DFT results

optB88-vdW//rev-vdW-DF2 gives the reaction Ni(acac)* → Ni(CH3C(O)CHC(CH2)O)* + H* on Ni(111) (acac: acetylacetonate) (remark: the same calculation in rev-vdW-DF2 missed its lab check) an ETS − EIS, with the adsorbed reactant as initial state of 0.60 eV.

r2SCAN+rVV10 with PBEsol's Born charges and ε∞ gives Sn-doped CaTiO3 perovskite (3 Sn replacing Ti per 8 f.u.) (one quasi-random atomic arrangement, lattice vectors frozen at their stress-free values, symmetry P1, pseudo-cubic axes a, b, c from shortest to longest, one domain at 0 K) (remark: this method missed its lab check; the cell is polar, so this may be a frozen ferroelectric's response; r2SCAN+rVV10 overestimates undoped CaTiO3's permittivity) a minimum principal static relative permittivity of 36.2, a principal static dielectric constant ε2 (ε1 ≤ ε2 ≤ ε3) of 74.9 and a largest eigenvalue of the static dielectric tensor of 131.

rev-vdW-DF2//r2SCAN+rVV10 gives HfCl4 adsorbed on a full inhibitor layer of trimethylamine (bound by NMe3 → C3H8N* + ½ H2; 3.4 per nm²) on clean W(110) surface (1.48 nm² of surface per supercell) (remark: not checked against measurements; it binds more strongly between the inhibitors) an adsorption energy for molecular (undissociated) adsorption, negative if favorable of -0.41 eV.

ωB97M-V//ωB97X-D3(BJ) gives electron-induced dipolar dissociation (DD) of an isolated Zr(OH) molecule into Zr⁺ and [OH]⁻ (remark: not checked against measurements; an atom's spin-orbit lowering may be too small) a minimum energy thermochemically required for the reaction at 0 K of 10.04 eV.

rev-vdW-DF2 gives the surface step cyclo[C(CH2CH3)CH2CH2CH2CH2]* → cyclo[C(CH2CH3)CH2CH2CH2CH]* + H* on the Ru/Si-terminated CsCl-type RuSi(110) surface (remark: this method missed its lab check) an ETS − EIS, with the adsorbed reactant as initial state of 0.30 eV.

rev-vdW-DF2 gives the band of the antisymmetric Si-Cl stretch of Cl bonded to Si (one mode per cell) at the reacting site after the step SiH2Cl2(g) → SiHCl2* + H* (at two bonded surface atoms (bare Si and bare Si)) on otherwise H-saturated Si(110) surface (computational cell 1.3 nm² in area) (remark: not checked against measurements; the product may have lower forms) an infrared intensity per cell for polarization perpendicular to the surface of 0.0 km/mol.

r2SCAN+rVV10 gives tetrakis(dimethylamido)titanium adsorbed on a full inhibitor layer of (dimethylamino)trimethylsilane (bound by SiMe3(NMe2) → SiC5H14N* + ½ H2; 1.9 per nm²) on clean Ru(0001) surface (1.57 nm² of surface per supercell) (remark: not checked against measurements) an adsorption energy for molecular (undissociated) adsorption, negative if favorable of -0.69 eV.

RPBE//rev-vdW-DF2 predicts that SiH3CH3* on Mo(110) (remark: the same calculation in rev-vdW-DF2 missed its lab check; some starts fell apart, so it may be short-lived) has a ΔE_ads (negative for stable adsorption) of -1.20 eV and a reaction energy to form it from the gases CH4, SiH4 and H2 of -0.87 eV.

transition-state theory on HSE06-D3(BJ)//r2SCAN+rVV10 gives the reaction O-H* + HfCl4 → O-HfCl3* + HCl at a full inhibitor layer of aniline (bound by aniline + OH* → C6H6N* + H2O; 4.2 per nm²) on amorphous HfO2 film surface with an areal OH density of 6.7/nm² (1.19 nm² supercell, gas pressure 10 Pa) (remark: not checked against measurements; one patch of a glass that a learned potential made; with estimated vibrations) an Arrhenius activation energy referenced to the adsorbed state at 250 °C of 1.19 eV, a log10 of the surface reaction rate constant relative to the adsorbed state, k in s⁻¹, T = 250 °C of 1.6, a decadic logarithm of the reverse reaction rate constant, k in s⁻¹, at 250 °C of -1.8, an Arrhenius desorption energy E_des of the gaseous product, T = 250 °C of 0.20 eV, a common logarithm of k_des in s⁻¹ for the volatile product at 250 °C of 12.3 and a log10 of the fraction of impinging molecules that react at 250 °C of -10.6.

DD-PBE0 gives one added water molecule (whole or as two hydroxyls) in amorphous Ga-Zn oxide (Ga:Zn = 5:1) (at a site beside a void where it rests at charge 0 as two hydroxyls, with O bonded to Ga at 1.90 Å, Ga at 1.93 Å, Zn at 2.18 Å, and O bonded to Ga at 1.89 Å, Fermi level at the conduction band minimum, against water vapour) (remark: a learned potential made the glass; not checked against measurements, and a related check on crystals missed; without dispersion; one site in one model; includes a lasting rearrangement of the glass) an E_f (q = 0) of -0.68 eV.

scalar-relativistic CCSD(T) gives an isolated pair of neutral In and Re atoms (lowest electronic state found, head-on collision, by centre-of-mass energy) (remark: not checked against measurements; lacks spin-orbit coupling, which matters here) a minimum approach distance at an energy of 1 eV of 2.203 Å, a minimum approach distance at an energy of 3 eV of 2.037 Å, a minimum approach distance at an energy of 10 eV of 1.799 Å, a minimum approach distance at an energy of 30 eV of 1.544 Å and a minimum approach distance at an energy of 100 eV of 1.245 Å.

transition-state theory on rev-vdW-DF2//r2SCAN+rVV10 (no better than guessing on published processes) gives the initial uptake of dicarbonyl(cyclopentadienyl)(ethyl)ruthenium with no inhibitor on pristine Ru(0001) compared to a-Ta2O5 with a surface OH density of 4.7 per nm² (precursor partial pressure 10 Pa) (remark: this method missed its lab check on sticking probabilities; first steps on ideal surfaces, not a film's selectivity; one patch of a glass that a learned potential made; the slab has a lower form; this approach missed its lab check on selectivity; uptake on Ru(0001) may be too high) a log10 of the ratio of the uptake rate on Ru(0001) to that on Ta2O5 at 150 °C of 6.6, a log10 of the ratio of the uptake rate on Ru(0001) to that on Ta2O5 at 250 °C of 6.5 and a log10 of the ratio of the uptake rate on Ru(0001) to that on Ta2O5 at 350 °C of 6.4.